Simulation summary

formula & space group & case & functional & remark & result \\
\hline
VZnF$_5$ & C2/c & neutral interstitial Zn (Zn$_{\mathrm{i}}$), periodic cell with 28 atoms & DFT-r2SCAN & - & maximum host-atom displacement 0.488 Å \\
Ti5GaSb2 & I4/mcm & (101) surface, 11.5 Å film & DFT-r2SCAN & - & surface energy 1.7 J/m² \\
Cs2RbScF6 & - & (110) film, about 13 Å thick (on the ordered crystal's own axes), with Br for the outermost F & DFT-HSE06 & - & ionisation energy 5.5 eV \\
Rh$_2$TiSi & I4/mmm & neutral Si-on-Rh antisite defect (SiRh), 32-atom supercell, referenced to the pure elements & DFT-r2SCAN & - & energy of formation 2.6 eV \\
BiAg$_2$SrF$_8$ & P$\bar{1}$ & neutral interstitial Ag (Ag$_{\mathrm{i}}$), periodic cell with 36 atoms & OFR2 & doubtful: the average over energy may be far from the value at the Fermi level itself, and can even change the other way & average DOS within approximately ±0.4 eV of the Fermi level 0.556 states/eV per atom \\
Mn$_4$YSi$_2$ & Cmmm & neutral interstitial Y (Y$_{\mathrm{i}}$), 28-atom supercell, referenced to the pure elements & DFT-r2SCAN & doubtful: a missing or small moment may come from starting with too little spin, or none & energy of formation 7.1 eV \\
Ni$_2$Hf$_2$Si$_3$ & P2$_1$/m & - & rVV10 & - & average DOS within approximately ±0.4 eV of the Fermi level 0.416 states/eV per atom \\
In$_3$AgIr$_2$Y$_3$ & P$\bar{6}$2m & (10$\bar{1}$0) slab, 6.6 Å thick layer & DFT-PBEsol & - & surface energy 1.5 J/m² \\
AlIrO$_4$ & I4$_1$md & neutral Ir vacancy (VIr), periodic cell with 48 atoms & DFT-PBEsol & - & average DOS within approximately ±0.4 eV of the Fermi level 0.486 states/eV per atom \\
PbIn$_2$HgBr$_4$ & C2/m & - & DFT-r2SCAN & - & B$_0$ 16 GPa \\
Ga2PBi & I-42d & (110) surface, 6.2 Å film & DFT-r2SCAN & - & average nearest-neighbor distance 2.438 Å; separation of the film's two opposite outermost atomic planes 5.044 Å; shortest nearest-neighbor distance 2.317 Å \\
MoTaS$_4$ & P1 & neutral S vacancy (VS) (site 4 of 4), 36-atom supercell, referenced to the pure elements & DFT-r2SCAN & doubtful: it includes the strain energy of another functional's geometry & energy of formation 2.8 eV \\
SnPb$_2$MgS$_4$ & P$\bar{1}$ & neutral interstitial Mg (Mg$_{\mathrm{i}}$), 32-atom supercell, referenced to the pure elements & PET-OMat-S (machine-learned potential) & - & energy of formation 0.5 eV \\
α-CTa2 & P-3m1 & neutral C vacancy, 27-atom cell, Ta-rich & PET-OMAD-S (machine-learned potential) & - & energy of formation 0.6 eV \\
monoclinic Co$_3$Se$_4$ & - & - & DFT-PBEsol & - & B$_0$ 116 GPa \\
SnC & R-3m & (11-20) surface, 5.3 Å film & DFT-PBEsol & - & surface energy 0.7 J/m² \\